NdWO4Cl (C2/m, monoclinic) by r2SCAN -> nearest neighbours (W–O) 1.76 Å, nearest neighbours (Nd–O) 2.40 Å, nearest neighbours (Nd–Cl) 2.81 Å
La2Rh2Ga (Cmce, orthorhombic) by r2SCAN -> nearest neighbours (Rh–Ga) 2.55 Å, nearest neighbours (La–Rh) 2.96 Å
LiErS2 (R-3m) by r2SCAN -> nearest neighbours (Er–S) 2.70 Å, nearest neighbours (Li–S) 2.72 Å
ScRh2Ir (Cmmm, orthorhombic) by r2SCAN -> nearest neighbours (Rh–Ir) 2.73 Å, nearest neighbours (Sc–Rh) 2.73 Å